DFT results

Crystal; System; Theory; Remark; ¹¹⁵In quadrupolar coupling constant C_Q [MHz]; Asymmetry η_Q of the quadrupole coupling tensor
a-InGaZnO4 obtained at a quenching rate of 270 K ps⁻¹; "In atom (bonded to 4 O; 2.98 Å from the defect) at an O vacancy holding one H (charge -1; as H on metal; the missing O was bonded to 2 In and 2 Ga; nearest metals Ga at 1.8 Å, Ga at 2.3 Å, In at 2.5 Å, Zn at 3.4 Å and In at 3.5 Å)"; DFT (r2SCAN); "such values missed their lab check, which had only other elements; a learned potential made the glass; the structure isn't a minimum in HSE06; it may ionize in a larger cell; metals trap two of the electrons, and in HSE06 such forms are almost never as stable as charge +1; includes a lasting rearrangement of the glass"; 230; 0.82